Computed values

| crystal | space group | system | method | result |
|---|---|---|---|---|
| TaMoAs4 | P2/m | - | DFT-r2SCAN | volume 17.5 Å³/atom |
| HfCo2Si2 | I4/mmm | substitutional indium on the silicon site, 1/10 substitution | DFT-HSE06 | density of states within about 0.4 eV of the Fermi level 0.299 states/eV per atom |
| Ir2CaBaN2 | P-4m2 | substitutional strontium on the calcium site, 1/4 substitution | rev-vdW-DF2 | density of states within about 0.4 eV of the Fermi level 0.339 states/eV per atom |
| WNbTa6C8 | Immm | neutral niobium-on-tantalum antisite (site 2 of 3), 32 atoms/cell | DFT (LDA) | density of states within about 0.4 eV of the Fermi level 0.345 states/eV per atom |